evGW0 run on ZnBeSi2N4 (Pc) finished: calculated VBM–CBM gap = 6.78 eV